First-principles data

According to PBEsol ΔSCF on r2SCAN+rVV10 geometries, a surface Hf atom (bonded to 6 O, and to S of the adsorbate; 3.3 Å below the adsorbate-free surface's top heavy atom) beside intact adsorbed BuSH on amorphous HfO2 with 6.7 OH groups/nm² (coverage 0.84 per nm²) (remark: its lab check passed, but had no case like this; one small patch, and a learned potential made the glass; its calibration, in a metal, may not carry over; less sure for a transition metal in a compound) has a core-level Hf 4f7/2 binding energy (from the vacuum level of the adsorbate-free surface, calibrated to one measured line) of 20.37 eV. According to PBEsol ΔSCF on r2SCAN+rVV10 geometries, a Hf atom (bonded to 4 F, and to 3 O of the surface) of intact adsorbed HfF4 on dried amorphous SiO2, with strained, exposed Si and 1.4 free OH per nm² (coverage 0.69 per nm²) (remark: its lab check passed, but had no case like this; one small patch, and a learned potential made the glass; the surface is metastable, as it has a lower form; partly dissociated, with a bond stretched by over 18%; its calibration, in a metal, may not carry over; at best metastable, as a reacted form is lower; less sure for a transition metal in a compound) has a core-level Hf 4f7/2 binding energy (from the vacuum level of the adsorbate-free surface, calibrated to one measured line) of 23.34 eV. At the HSE06 ΔSCF on r2SCAN+rVV10 geometries level, a Hf atom (in Cl2H2HfN; bonded to N and 2 Cl, and to 4 N of the surface) of the adsorbed product of the step N-HfCl3* + NH3 → N-HfCl2(NH2)* + HCl (earlier: HfCl4 binds at N-H and loses Cl as HCl) on β-Si3N4(0001) surface with 6.0 NH2 and 6.0 NH groups per nm² (coverage 0.67 per nm²) (remark: its lab check passed, but had no case like this; its calibration, in a metal, may not carry over; the product may have lower forms; less sure for a transition metal in a compound) shows a core-level Hf 4f7/2 binding energy (from the vacuum level of the adsorbate-free surface, calibrated to one measured line) of 19.89 eV. At the r2SCAN ΔSCF on r2SCAN+rVV10 geometries level, a Hf atom (in C4H12HfO4; bonded to 4 O, and to 2 Cl of the surface) of reacted Hf(OMe)4 (turned into C4H12Cl2HfO4 (with Cl2 from the slab, on Si)) on Cl–Si(100)(2×1) with one Si–Cl bond per dimer atom (coverage 0.85 per nm²) (remark: its lab check passed, but had no case like this; its calibration, in a metal, may not carry over; other products may be lower; less sure for a transition metal in a compound) shows a core-level Hf 4f7/2 binding energy (from the vacuum level of the adsorbate-free surface, calibrated to one measured line) of 21.86 eV.